Computed values

According to HISS, F₄LiY (001) (space group I4₁/a, No. 88) (13.3-Å-thick slab) has an electron affinity of 1.18 eV.
According to HISS, Cl₄CuLi₃ (112̄0) (space group R3m, No. 160) (3.8-Å-thick slab) has an electron affinity of 1.93 eV.
According to r2SCAN+SOC, GeN₂Sr (001) (space group P2₁/c, No. 14) (13.1-Å-thick slab) has an electron affinity of 1.42 eV.
At the GGA-PBEsol level, the (100) surface of GdCrO3 (space group Pnma) (11.0 Å film) (remark: not the ground state) shows an electron affinity of 3.45 eV.
According to HISS, Pb₃SeSn₂Te₄ (110) (space group I4/mmm, No. 139) (9.5-Å-thick slab) has an electron affinity of 3.72 eV.
At the GGA-PBEsol level, LiNaTe (100) (space group P4/nmm, No. 129) (11.2-Å-thick slab) shows an electron affinity of 2.79 eV.
At the HISS+SOC level, AsLa₅P₄ (010) (space group Immm, No. 71) (12.0-Å-thick slab) (remark: doubtful: this k-mesh is coarse for a metal) shows an electron affinity of 3.71 eV.
According to HSE, a (010) slab of FeO₆Sr₂Ta (approximately 11 Å thick, with S on the outermost O sites) (remark: doubtful: the result may owe much to the strain of another method's geometry) has an electron affinity of 6.12 eV.
According to HISS, a (100) slab of Fr₂I₄Sn (slab thickness of about 9 Å, indexed in the ordered cell, I atoms nearest the surface replaced with Cl) has an electron affinity of 2.97 eV.
According to TASK, a two-dimensional crystal of Mo₂S₂SeTe (space group Pm, No. 6) (3-layer stack) (remark: doubtful) has an electron affinity of 3.51 eV.
According to HSE, a (010) slab of BeHg₄Te₅ (slab thickness of about 9 Å, indexed in the ordered cell, Te atoms nearest the surface replaced with S) has an electron affinity of 4.53 eV.
At the r²SCAN level, MgO₄S (110) (space group I4₁/amd, No. 141) (7.0-Å-thick slab) shows an electron affinity of 2.35 eV.